Simulation summary

rVV10 predicts that Cl(i)^0 in Cl6InSb (space group P312, no. 149) (24-atom cell, chemical potentials of the pure elements) has a defect formation energy of 1.0 eV.

DFT-PBEsol predicts that V(Mg)^0 in GaMg2Pt9 (space group P4/mmm, no. 123) (24-atom cell, chemical potentials of the pure elements) has a defect formation energy of 3.5 eV.

r2SCAN+rVV10 gives Au(In)^0 in Au6CrIn (space group P4/mmm, no. 123) (32-atom cell, chemical potentials of the pure elements) (remark: not the ground state) a defect formation energy of 0.4 eV.

BEEF-vdW gives V(B)^0 (site 1 of 2) in B2CoMn (space group Pmc21, no. 26) (32-atom cell, chemical potentials of the pure elements) (remark: doubtful: it includes the strain energy of another functional's geometry) a defect formation energy of 1.4 eV.